DFT results

r²SCAN+rVV10 run on Mg4Ag2Cu (space group R-3m, #166), tin atom occupying a magnesium lattice site (SnMg) (11-fold site), on 1 of 16 sublattice sites finished: D(E) averaged from about 0.4 eV below to about 0.4 eV above EF = 0.306 states/eV per atom
DFT-LDA run on ScGaAl4N6 (space group P3m1, #156), phosphorus atom occupying a nitrogen lattice site (PN) (site 2 of 6), on 1 of 24 sublattice sites finished: calculated widest DOS gap near the Fermi level EF = 1.882 eV, calculated HOMO-LUMO energy gap ΔEHL = 1.882 eV
r²SCAN run on Pb4Sn2S3Te3 (space group P3m1, #156), neutral tin self-interstitial (Sn_{i}), 48 atoms per supercell, pure elements as reference (remark: doubtful) finished: formation energy E_f = 2.21 eV
rVV10 run on AlAsSiS (space group P3m1, #156), two-dimensional structure, 3-layer (remark: doubtful) finished: CBM depth below vacuum = 4.71 eV
PBEsol+D3(BJ) run on ordered InP0.5As0.5 (space group P-6m2, #187), (11-20) facet, 3.9 Å thin film (remark: doubtful: it includes the strain energy of another functional's geometry) finished: specific surface energy = 0.67 J/m²
r²SCAN run on La6BiSb3Te2 (space group P-1, #2), neutral vacant tellurium site (VTe), 36 atoms per supercell finished: D(E) averaged from about 0.4 eV below to about 0.4 eV above EF = 0.448 states/eV per atom
HSE12s run on Zr3Ta2Ti3Si8 (space group Pm, #6) finished: D(E) averaged from about 0.4 eV below to about 0.4 eV above EF = 0.395 states/eV per atom
r²SCAN run on Ti3Al (space group P63/mmc, #194), cadmium atom occupying a titanium lattice site (CdTi), on 1 of 18 sublattice sites finished: energy of substitution = 0.81 eV
r²SCAN run on SrRh2Ga2 (space group I4/mmm, #139) finished: volume per atom = 19.2 A^3/atom
r²SCAN run on Cs2AgF5 (space group P4/mmm, #123), neutral vacant fluorine site (VF) (5-fold site), 32 atoms per supercell finished: M_tot per cell = 1 Bohr magnetons, maximum local spin moment = 0.552 Bohr magnetons
rVV10 run on UIr2Si2 (space group P4/nmm, #129), (100) facet, 8.1 Å thin film (remark: not the ground state) finished: D(E) averaged from about 0.2 eV below to about 0.2 eV above EF = 1.083 states/eV per atom, spin polarization around the Fermi energy = 43.35 %, maximum local spin moment = 1.775 Bohr magnetons
BEEF-vdW run on NbW2S4Te2 (space group Cm, #8), two-dimensional structure, 2-layer finished: electron work function = 5.59 eV
GGA-PBEsol run on Ni8Sb (space group I4/mmm, #139), (001) facet, 3.6 Å thin film finished: magnetization M = 0.40 μB per atom
WC run on β-K2SO4-type Ba2SiO4, yttrium atom occupying a barium lattice site (YBa) (7-fold site), on 1 of 8 sublattice sites (remark: doubtful: it includes the strain energy of another functional's geometry) finished: energy of substitution = 1.31 eV
mBEEF run on Ca2AgGa3Ge4 (space group P-4m2) (remark: doubtful: it includes the strain energy of another functional's geometry) finished: E_f = -0.28 eV atom⁻¹
GGA-PBEsol run on Y2C3N6 (space group C2/m), Mn on the Y site, 1 in 6 finished: energy of substitution = 6.30 eV
vdW-DF-cx run on RhZn7 (space group Fm-3m) finished: D(E) averaged from about 0.4 eV below to about 0.4 eV above EF = 0.335 states/eV per atom
MS0 run on Ga3B5N7As (space group R3m, #160) finished: D(E) averaged from about 0.4 eV below to about 0.4 eV above EF = 0.064 states/eV per atom
GGA-PBEsol run on RuSbP (space group Pmn21, #31), neutral vacant antimony site (VSb), 24 atoms per supercell, pure elements as reference finished: formation energy E_f = 2.34 eV
DFT-LDA run on WAl3 (space group Pmm2), Ta substituting for W, 1 in 8 finished: D(E) averaged from about 0.4 eV below to about 0.4 eV above EF = 0.351 states/eV per atom
HSE run on Cu3In (space group I4/mmm), (100) surface, 7.6 Å film (remark: doubtful: it includes the strain energy of another functional's geometry) finished: specific surface energy = 1.14 J/m²
HSE12 run on Li4Al3GaSe8 (space group I-4m2) (remark: doubtful: it includes the strain energy of another functional's geometry) finished: mixing enthalpy with respect to P-4m2 LiGaSe2 and P-4m2 LiAlSe2 = 0.124 meV/atom
r²SCAN run on Mg2Pd3Sn (space group C2/m, #12) finished: volume per atom = 16.4 A^3/atom
rVV10 run on Hf4SbAs2P (space group P-6m2, #187) finished: D(E) averaged from about 0.4 eV below to about 0.4 eV above EF = 0.302 states/eV per atom